First-principles data

Nb$_{2}$Y$_{2}$Ge$_{2}$C (I4/mmm, no. 139) | r²SCAN | formation energy: -0.73 eV/atom
ZrSc$_{5}$ (P$\bar{6}$2m, no. 189) | r²SCAN | formation energy: 0.02 eV/atom
B$_{2}$O$_{3}$ (R$\bar{3}$c, no. 167) | r2SCAN+rVV10 | formation energy: -2.53 eV/atom; vs measured: B2O3 (phase not stated): formation enthalpy -1263.6 kJ/mol (298 K)
CuRh$_{5}$Y$_{2}$Si$_{2}$ (P4/mbm, no. 127) | r²SCAN | formation energy: -0.85 eV/atom
Ce$_{2}$Tl$_{3}$LiSe$_{6}$ (C2/m, no. 12) | r2SCAN+rVV10 | formation energy: -1.29 eV/atom
CuGd$_{2}$NaS$_{4}$ (Cmcm, no. 63) | r²SCAN | formation energy: -1.83 eV/atom
RhNi$_{7}$Mg$_{3}$Y (R3m, no. 160) | r²SCAN | formation energy: -0.27 eV/atom
Ga$_{6}$Zn$_{2}$Sr (P4/mmm, no. 123) | r²SCAN | formation energy: -0.15 eV/atom
ZrCaAs$_{2}$ (R3m, no. 160) | r²SCAN | formation energy: -1.32 eV/atom
Fe$_{8}$Cr$_{4}$Y (I4/mmm, no. 139) | r²SCAN | formation energy: 0.19 eV/atom
AlPdCu$_{2}$Se$_{4}$ (I$\bar{4}$2m, no. 121) | r²SCAN | formation energy: -0.42 eV/atom
TlCdPuCl6 (P-31c) | r2SCAN+rVV10 | formation energy: -1.82 eV/atom
InZn$_{2}$SiAs$_{4}$ (I$\bar{4}$2m, no. 121) | r²SCAN | formation energy: -0.24 eV/atom
Au$_{5}$Ag$_{4}$ (I4/mmm, no. 139) | r²SCAN | formation energy: -0.07 eV/atom
Ca3LaRhO6 (R-3c) | r²SCAN | formation energy: -2.74 eV/atom
AlMn$_{3}$ (Pmmm, no. 47) | r²SCAN | formation energy: -0.14 eV/atom